InBP$_{2}$(11$\bar{2}$0) slab (#156), 5.5 Å thick film | PBE+D3(BJ) (remark: doubtful: it includes the strain energy of another functional's geometry) | surface energy: 0.47 J/m²
ordered AlAs$_{0.5}$Sb$_{0.5}$(11$\bar{2}$0) slab (#156), 8.4 Å thick film | DFT-PBEsol (remark: doubtful: it includes the strain energy of another functional's geometry) | surface energy: 0.57 J/m²
PdTe2 (Pa-3), (111) surface, 11.4 Å film | r2SCAN+D3(BJ)+SOC (remark: doubtful: it includes the strain energy of another functional's geometry) | surface energy: 0.72 J/m²
titanium monoboride(001) slab (#62), 6.8 Å thick film | SevenNet-l3i5 (machine-learned potential) | surface energy: 2.96 J/m²
ordered In$_{0.25}$Ga$_{0.75}$N(010) slab (#8), 6.5 Å thick film | optB86b-vdW (remark: doubtful: it includes the strain energy of another functional's geometry) | surface energy: 1.74 J/m²
Al2PAs (P3m1), (11-20) surface, 3.9 Å film | DFT-PBE (remark: doubtful: it includes the strain energy of another functional's geometry) | surface energy: 0.62 J/m²
GeSiO4 (I41md), (110) surface, 6.5 Å film | DFT-PBEsol | surface energy: 1.10 J/m²
copper antimony disulfide(100) slab (#62), 9.0 Å thick film | DFT-PBEsol | surface energy: 0.45 J/m²
CaBe2Ge2 (P4/nmm), (100) surface, 6.0 Å film | PBEsol+D3(BJ) (remark: doubtful: it includes the strain energy of another functional's geometry) | surface energy: 1.49 J/m²
RuCo (P2/m), (001) surface, 12.7 Å film | MACE-MPA-0 (machine-learned potential) | surface energy: 2.13 J/m²
ordered Hf$_{0.5}$Zr$_{0.5}$N(010) slab (#12), 6.5 Å thick film | DFT-PBE | surface energy: 2.69 J/m²
chalcopyrite BeSiAs$_{2}$(110) slab, 7.5 Å thick film | WC (remark: doubtful: it includes the strain energy of another functional's geometry) | surface energy: 0.99 J/m²